Sn4PbS5 [I4], (100)-oriented surface, d_slab = 9.1 Å | HSE06 hybrid DFT | surface formation energy: 0.07 J/m2
Sc3Te4 [C2/m], (110) surface, 7.8 Å film | HSE12 (remark: doubtful: it includes the strain energy of another functional's geometry) | surface formation energy: 0.59 J/m2
Fe2P2O7 [C2/m], (010) surface, 4.0 Å film | PET-OMat-S (machine-learned potential) | surface formation energy: 0.89 J/m2
RuWTaTi [P4mm], (110)-oriented surface, d_slab = 13.3 Å | GGA-PBEsol | surface formation energy: 3.02 J/m2
InCu3 [P63/mmc], (0001)-oriented surface, d_slab = 10.7 Å | r2SCAN meta-GGA | surface formation energy: 1.15 J/m2
Pt4Ni5 [C2/m], (110) surface, 13.3 Å film | r2SCAN meta-GGA | surface formation energy: 2.28 J/m2
LaYBC2 [I4mm], (100) surface, 11.2 Å film | WC (remark: doubtful: it includes the strain energy of another functional's geometry) | surface formation energy: 1.64 J/m2
ZnCdS2 [Pmc21], (010)-oriented surface, d_slab = 6.9 Å | GGA-PBEsol | surface formation energy: 0.42 J/m2
CdMgS2 [P-4m2], (100)-oriented surface, d_slab = 10.2 Å | r2SCAN+D4 | surface formation energy: 0.66 J/m2
AlZn2CaSi [I-4m2], (100)-oriented surface, d_slab = 8.0 Å | PET-OMAD-S (machine-learned potential) | surface formation energy: 0.90 J/m2
PtTe5 [P2/m], (100)-oriented surface, d_slab = 15.3 Å | HSE06 hybrid DFT (remark: doubtful: it includes the strain energy of another functional's geometry) | surface formation energy: 0.25 J/m2
rock-salt PbPo, (110)-oriented surface, d_slab = 7.0 Å | r2SCAN+rVV10 | surface formation energy: 0.58 J/m2